Calculated properties

TiCr2Ir3 (space group Cmmm)
functional: DFT (r2SCAN)
theoretical density: 14.36 g/cc
decomposition energy ΔE_d (compound minus competing phases): 18 meV/atom
cohesive energy (E_coh): 6.01 eV per atom
electronic density of states at the Fermi level N(E_F): 0.76 per eV per atom

ilmenite-type MnGeO3 (space group R-3)
functional: derived from the RPA on the spins' coupling (on r²SCAN+U's orbitals)
RPA energy of the ferromagnetic state relative to the most stable antiparallel order: 38 meV per magnetic atom

monoclinic MoNSeO7 (space group P2_1)
functional: r²SCAN+rVV10
theoretical density: 3.67 g/cc
decomposition energy ΔE_d (compound minus competing phases): 25 meV/atom
cohesive energy (E_coh): 4.45 eV per atom

CrIr2O7 (space group Immm)
functional: r²SCAN+rVV10
remark: the magnetic order is undecided
total magnetic moment per atom: 0.14 μ_B/atom